DFT results

With DFT-r2SCAN, we obtain for Na replacing Ta in TiTaN2 [#141] (an ordered alloy) (remark: not checked against measurements) a defect formation energy of dissolved Na, chemical potentials fixed by bulk Na and bulk Ta of -0.08 eV.
Calculations on an In–vacancy defect pair (In_Zn–V_Zn) in ZnO (zinc oxide) (net spin 1 μB at charge 0 and 0 μB at charge -1) with DFT-r2SCAN (remark: this method missed its lab check) yield a (0/-) CTL above the VBM of 0.27 eV and a (0/-) CTL below the CBM of 0.99 eV.
Calculations on interstitial Ir in Ti2AlN [P63/mmc] with optB86b-vdW on r2SCAN geometries (remark: not checked against measurements) yield an E_sol(Ir) vs. bulk Ir of 0.80 eV.
Calculations on Os replacing Al in α-alumina (charge 0, spin 1/2, about C3 symmetry, nucleus: Al with 6 O at 1.85 to 1.97 Å, 2.81 Å from the atom with the most spin, mean of 3 alike) with r2SCAN on HSE06 geometries (remark: the isotropic part lacks core polarization) yield a ²⁷Al Fermi contact coupling A_iso of 5.28 MHz and a ²⁷Al dipolar hyperfine coupling b (A∥ = a_iso + 2b) of 0.69 MHz.
Calculations on Au replacing Si in 4H-silicon carbide (4H polytype, charge +1, spin 1, on the hexagonal site of Si, about Cs symmetry, nucleus: C with 4 Si at 1.88 to 1.89 Å, 6.38 Å from the atom with the most spin, mean of 3 alike) with DFT-HSE06 (remark: the ground state is unsure) yield a carbon-13 contact hyperfine coupling of 6.86 MHz, a dipolar part of the ¹³C hyperfine interaction, (A∥ − A_iso)/2 of 1.98 MHz, a spin density integrated over the atom's Voronoi cell of 0.035 electrons, a s-orbital spin population in the atom's PAW sphere of 0.003 electrons and a PAW-sphere p spin population of the atom of 0.021 electrons.
Calculations on Pd replacing B in Al7BN8 [#8] (an ordered alloy) with DFT-HSE06 yield a PL FWHM (300 K, hole capture, initial charge -2) of 0.54 eV.
With DFT-HSE06, we obtain for Cu replacing La in hexagonal lanthanum oxide (charge +2, spin 1, about C1 symmetry, nucleus: O with 5 La at 2.67 to 2.78 Å and 2 O at 2.95 to 2.98 Å, with the most spin, mean of 2 alike) (remark: a lower, rearranged state exists) a PAW-sphere p spin population of the atom of 0.694 electrons.
With HSE06 ΔSCF on r2SCAN+rVV10 geometries, we obtain for a C atom (in C8H24N4Ta; bonded to 3 H and N; one of 8 alike) of the adsorbed product of the step O-H* + Ta(NMe2)5 → O-Ta(NMe2)4* + HNMe2 on OH-terminated amorphous Ta2O5 (4.7 OH nm⁻²) (coverage 0.79 per nm²) (remark: not checked against measurements; one small patch, and a learned potential made the glass; the surface is metastable, as it has a lower form; the product may have lower forms) a carbon 1s core-level binding-energy shift relative to C bonded to 3 H and N in gaseous Ta[N(CH3)2]5 of -0.91 eV.
With LAK on r2SCAN geometries, we obtain for 4H-SiC (P63mc) with Mn on 6.25% of the Si sites (3.0×10²¹ cm⁻³) (periodic array of neutral dopants, site beside 4 C (quasi-cubic), at the undoped r2SCAN lattice, site symmetry 3m, no spin-orbit coupling) (remark: not checked against measurements; another form is close in energy, and other methods may prefer it) a calculated mean energy of the second-lowest spin-majority Mn d level within the gap, measured from the valence-band maximum of 2.05 eV, a calculated bottom of the second-lowest majority-spin Mn d level in the gap (above the valence band edge) of 1.87 eV, a calculated top of the second-lowest majority-spin Mn d level in the gap (above the valence band edge) of 2.32 eV, an occupation of the second-lowest majority-spin Mn d level in the band gap of 0.0 % and a share on Mn of the second-lowest majority-spin Mn d level in the gap of 46 %.
With r2SCAN-D4/SMD//B3LYP-D4, we obtain for the aqueous oxidation of the In-As bond of In(OH)2(H2O)-AsH2 (a cluster model of InAs) by Cl2 (3 further explicit waters, etchant at 1 mol/L, multistep oxidation) (remark: this method missed its lab check; another path, with a much lower barrier, may be taken instead; rough, as its top isn't a saddle; the metal has fewer neighbors than in many solids, so may react far more easily than its film; the metal may hold too few waters; ωB97M-V's barriers on metals are below measured ones) an activation free energy at 25 °C (largest rise from the reactants or any earlier minimum) of 1.9 kJ/mol and a log10 of the pseudo-first-order Eyring rate constant per bond in s⁻¹ at 25 °C and 1 mol/L etchant of 12.5.
Calculations on a Ge dangling bond (backed by three Si) near the interface of SiO2 on relaxed Si0.75Ge0.25(001) (0.5 Å into the Si0.75Ge0.25 from interface 2, total charge 0, reaction: Ge• + NH3 → Ge-NH2 + H) with r2SCAN + transition-state theory with a kT/h prefactor (remark: one path at one site in one model; the bonds that change differ from those named; the released atom ends up bonded, not free; the products have a lower arrangement; not checked against measurements) yield a log10(k_rev/s⁻¹) with zero-point energy correction at 125 °C of 8.7 and a log10(k_rev/s⁻¹) with zero-point energy correction at 400 °C of 10.7.
Calculations on aluminum replacing carbon at the Shockley partial of 30° character in C (carbon) [#227] (Burgers vector 1/6⟨112⟩, line along ⟨110⟩, glide plane (111), core structure: glide set, with its core atoms paired along the line, one defect per 10.1 Å of line) with HSE06 on r2SCAN geometries (remark: not checked against measurements) yield a most stable charge state at the dislocation core with the Fermi level at mid-gap of -1 e, a most stable charge state in the bulk with the Fermi level at mid-gap of -1 e, a core-site defect level (+1/0) above bulk Ev of 0.51 eV, a core-site defect level (0/-1) above bulk Ev of 1.29 eV, a bulk defect level (+1/0) above Ev of 0.08 eV and a bulk defect level (0/-1) above Ev of 0.92 eV.
With DFT (LDA), we obtain for Hf0.25Zr0.75O2:Mg (3.12 cat%) in the monoclinic P21/c phase with compensating V_O on 1.56% of sites (stress-free, one quasi-random Zr24Hf7MgO63 cell) a mean static dielectric constant at fixed strain of 18.7, a lowest principal clamped static permittivity ε^S of 15.4, a middle principal static relative permittivity at fixed strain of 19.4 and a largest principal static relative permittivity ε^S of 21.2.
Calculations on WCl6 + CH3CH2OH → W(CH3CH2O)Cl5 + HCl (gas-phase protonolysis) with PBE0-D3(BJ)//ωB97X-D3(BJ) (remark: the same calculation in ωB97M-V missed its lab check on transition metals' reaction enthalpies) yield a ΔHr(T = 298 K) of -58.9 kJ/mol.
Calculations on the reaction Rh(CH2CHCH2)(CO)2* → Rh(CH2CHCH2)(CO)* + CO* on Si-terminated MnP-type RhSi(011) (axes b < a < c) precovered with 7.6 I per nm² (1.58 nm² cell) with optB88-vdW//rev-vdW-DF2 (remark: the same calculation in rev-vdW-DF2 missed its lab check on clean surfaces' barriers; it binds differently on the clean surface; the clean surface's value is doubtful) yield a transition-state energy relative to that on the clean surface, both referenced to the gas phase of 2.64 eV.
Calculations on CH2CF2 adsorbed on the Ir(100) surface with detailed balance with unit sticking on rev-vdW-DF2 (remark: this method missed its lab check on binding energies) yield a lg(k_des/s⁻¹) at T = 200 °C of 0.0, a lg(k_des/s⁻¹) at T = 300 °C of 3.0 and a lg(k_des/s⁻¹) at T = 400 °C of 5.0.
With transition-state theory on r2SCAN+rVV10 with rev-vdW-DF2's prefactor, we obtain for one adsorbed Na atom on the bare (110) surface of RuAl (remark: this method missed its lab check on barriers; the program warned about an electronic state; the slab's magnetism may be an artefact; only a scale, as the barrier is under 3 kT) a hopping rate per path in the second easiest direction at 250 °C of 1e+11 s⁻¹ and a hopping rate per path in the second easiest direction at 400 °C of 1.9e+11 s⁻¹.
Calculations on diffusion of the pair of substitutional C and a vacancy on Si sites along the coincidence interface of tetragonal MoSi2(110) with Ta-terminated WC-type TaN(0001) (matched at 4:9 surface cells, rotated by 0.1°, TaN strained by 2.8% and 2.5%) with DFT-PBEsol (remark: the same calculation in r2SCAN missed its lab check; an idealized interface; may be too low, as the bulk's cell is small) yield a defect segregation energy with respect to bulk MoSi2 (negative = bound) of -3.23 eV.
With rev-vdW-DF2, we obtain for an ordered monolayer of the thiol C6H5F9S (R-SH → RS* + ½ H2, R = 1H,1H,2H,2H-perfluorohexyl) on bare Al(111) (2.42 molecules per nm², 1 per cell) (remark: this kind of calculation missed its lab check; such changes were mostly too negative; a thicker slab binds a little more weakly) a change in work function after coating (Δφ) of -0.57 eV.
With r2SCAN+rVV10, we obtain for the reaction ZnEt* → Zn* + Et* (further dissociation; following ZnEt2 → ZnEt* + Et*; the grafted Zn is bonded to one O of the surface) on uncovered monoclinic ZrO2(-111) (1.33 nm² cell) (remark: the saddle may be that of another motion) a R(C-Zr) in the transition-state geometry, new bond of 2.34 angstrom, a R(Zn-O) in the transition-state geometry, new bond of 1.90 angstrom, a R(Zn-C) in the transition-state geometry, bond broken of 3.20 angstrom and a lower bound on ν_imag at the transition state of 51 cm⁻¹.
With RPBE on r2SCAN+rVV10 geometries, we obtain for one scandium atom on an unsupported 1H-MoSe2 monolayer with a pair of selenium vacancies stacked directly above one another in the two faces (remark: not checked against measurements; leaving the opening costs more) an activation energy for penetration of the sheet from the site where it lands of 2.43 eV.
Calculations on the etch step (*N)3SiF + HF(g) + H2O(g) → (*N)2SiF2 + *NH + H2O(g) (HF breaking the Si-N back bond, with H2O as the proton's relay) on a-Si3N4 with 4.3 NH2/nm² and 4.3 NH/nm² (at the Si that starts bonded to F at 1.61, N at 1.74, N at 1.74 and N at 1.75 Å, whose 1.74 Å bond breaks, 1.16 nm² cell) with r2SCAN+rVV10 (remark: not checked against measurements; one patch of a glass that a learned potential made; one site of one small amorphous model; the surface is metastable, as it has a lower form) yield a total adsorption energy of the two co-adsorbed reactants (negative for exothermic adsorption) of -1.63 eV.
With HSE06 on r2SCAN geometries, we obtain for an O atom (bonded to 2 Ga and 2 Zn; 3.76 Å from the defect) at interstitial H (charge +1; as a hydroxyl; nearest metals Ga at 2.2 Å, Zn at 2.4 Å, Zn at 2.4 Å, Zn at 2.5 Å and In at 2.7 Å) in amorphous InGaZnO4 (cooled at 3 K/ps) (remark: such values missed their lab check; a learned potential made the glass) a ¹⁷O QCC (C_Q) of 4.07 MHz.
With DFT-r2SCAN, we obtain for ZrC [Fm-3m] (in tension along [111], other stresses relaxed) (remark: past the first instability in r2SCAN) a min. Zr-C distance at max. stress (neighbors defined at zero strain) of 2.6 angstrom and a longest Zr-C distance at maximum stress among pairs that are neighbours in the undeformed lattice of 2.60 angstrom.